Task: estimate the MACE-MPA-0 (machine-learned potential) result for cubic CrIn2O4 (Fd-3m) (remark: not the ground state).
Answer: lowest optical phonon at the zone centre (negative if imaginary) 71.55 cm⁻¹